* Si_2O≡Si dangling bond near the interface in Si(001)/SiO2/HfO2, 0.5 Å into the Si from interface 4, the lower (001) face of Si against SiO2, total charge -1, reaction: Si-H + H in a bond of the channel → bare Si + H2: HSE06 hybrid DFT (remark: one path at one site in one model; the bonds that change differ from those named; the products have a lower arrangement; this method missed its lab check) energy of the final state relative to the neutral dangling bond alone, H2 in the gas and an electron at the conduction edge of Si 0.06 eV